DFT results

When an O atom (bonded to 1 In, 1 Ga and 1 Zn; 3.49 Å from the defect) at interstitial H (charge +1; as a hydroxyl; nearest metals Ga at 2.6 Å, In at 2.8 Å, Ga at 2.9 Å, Zn at 3.0 Å and Zn at 3.4 Å) in InGaZnO4 in a low-density amorphous state at 4.75 g/cm³ is calculated with LAK on r²SCAN geometries (remark: such values missed their lab check; a learned potential made the glass), the C_Q(¹⁷O) is 4.36 MHz.

When an O atom (bonded to 3 In and 1 Zn; 3.27 Å from the defect) at interstitial H (charge +1; as a hydroxyl; nearest metals Ga at 2.5 Å, In at 2.6 Å, In at 2.6 Å, Zn at 2.8 Å and In at 2.9 Å) in amorphous In-Ga-Zn oxide (In:Ga:Zn = 2:1:1) is calculated with r²SCAN (remark: such values missed their lab check; a learned potential made the glass), the C_Q(¹⁷O) is -3.64 MHz and the EFG tensor asymmetry is 0.29.

We ran r²SCAN on an O atom (bonded to 2 In and 2 Zn; 3.47 Å from the defect) at interstitial H (charge -1; as H on metal; nearest metals In at 1.9 Å, In at 1.9 Å, In at 3.1 Å, Zn at 3.1 Å and Zn at 3.2 Å) in amorphous In-Zn-O with In:Zn = 1:2 (remark: such values missed their lab check; a learned potential made the glass; usually not the lowest form at this charge) and found that its C_Q(¹⁷O) is -1.06 MHz and its EFG tensor asymmetry is 0.86.

We ran r²SCAN on an O atom (bonded to 3 In and 1 Zn; 3.62 Å from the defect) at interstitial H (charge -1; as H on metal; nearest metals In at 1.8 Å, In at 2.1 Å, Zn at 2.3 Å, In at 3.2 Å and In at 3.3 Å) in amorphous phase of In-Ga-Zn-O with 5:1:3 cation stoichiometry (remark: such values missed their lab check; a learned potential made the glass; usually not the lowest form at this charge; includes a lasting rearrangement of the glass; the sign means little, as η is near 1) and found that its C_Q(¹⁷O) is -2.15 MHz and its EFG tensor asymmetry is 0.98.